According to hybrid DFT (HSE06), Ag at the Nb position in fergusonite lanthanum niobate (substituted fraction x = 1/4) has a substitution energy of 14.53 eV. At the MACE-MPA-0 (machine-learned potential) level, Se at the As position in monoclinic ordered ZnSiP$_{1.5}$As$_{0.5}$ [C2] (substituted fraction x = 1/4) shows a substitution energy of -0.14 eV. According to vdW-DF2, Au at the Se position (site 1 of 2) in ε-indium monoselenide [P-6m2] (substituted fraction x = 1/16) has a substitution energy of 1.38 eV. At the optPBE-vdW level, Ni substituting for Au in Au2In [I4/mmm] (1 in 18) shows a substitution energy of 0.55 eV. According to BEEF-vdW, Cl at the S position (site 2 of 6) in monoclinic ScAs$_{3}$S$_{6}$ [P2$_{1}$/m] (substituted fraction x = 1/24) (remark: doubtful: it includes the strain energy of another functional's geometry) has a substitution energy of 0.08 eV. According to hybrid DFT (HSE06), Ge at the Al position (11-fold site) in monoclinic CrPt$_{2}$Al$_{4}$ [C2/m] (substituted fraction x = 1/24) has a substitution energy of 1.33 eV. At the DFT (LDA) level, Te at the Se position in tetragonal GaPSe$_{4}$ [P-42c] (substituted fraction x = 1/32) (remark: doubtful: it includes the strain energy of another functional's geometry) shows a substitution energy of 0.43 eV. At the r2SCAN+rVV10 level, Fe substituting for Ga (site 2 of 3) in InGa5PAs5 [P2] (1 in 10) (remark: doubtful: it includes the strain energy of another functional's geometry) shows a substitution energy of 1.63 eV. According to r2SCAN+SOC, Rh at the Pt position in cubic PtCu$_{3}$ [Pm-3m] (substituted fraction x = 1/8) has a substitution energy of 0.80 eV. According to rVV10, Bi at the Sb position (site 3 of 4) in rhombohedral HgGa$_{4}$Sb$_{4}$Te [R3m] (substituted fraction x = 1/16) (remark: doubtful: it includes the strain energy of another functional's geometry) has a substitution energy of 0.38 eV. According to PET-OMat-S (machine-learned potential), Bi at the Cu position in chalcopyrite copper aluminum sulfide [I-42d] (substituted fraction x = 1/8) has a substitution energy of 3.08 eV. At the PET-OMat-S (machine-learned potential) level, Mo at the Ru position (8-fold site) in tetragonal V$_{4}$Ru$_{3}$Co [P4/mmm] (substituted fraction x = 1/12) shows a substitution energy of -0.22 eV. At the MS0 level, Ga at the Sn position (site 1 of 2) in tetragonal MoPd$_{12}$Sn$_{3}$ [P4/mmm] (substituted fraction x = 1/6) (remark: doubtful: it includes the strain energy of another functional's geometry) shows a substitution energy of 0.08 eV. At the PET-OMat-S+D3(BJ) (machine-learned potential) level, Sb at the Sn position (next to 3 S and 3 Se) in monoclinic Sn$_{3}$PtS$_{4}$Se$_{4}$ [Pm] (substituted fraction x = 1/6) shows a substitution energy of 0.87 eV. At the PET-OMat-S (machine-learned potential) level, V substituting for Pd (next to 5 Pd and 5 Ti) in Ti3Pd5 [P4/mmm] (1 in 20) shows a substitution energy of 1.94 eV. At the PET-OMat-S (machine-learned potential) level, the Cd_Zn defect (site 2 of 2) in Zn2HgBeS4 [R3m, no. 160] (1 in 8) shows a substitution energy of 0.53 eV.